First-principles data

formula  symmetry  system  theory  calculated band gap [eV]
Cd2MgS3  No. 9  -  HSE06  2.8
Fe4CoPt3  I4/mmm  (100) surface, 5.6 Å film  HSE06  0.0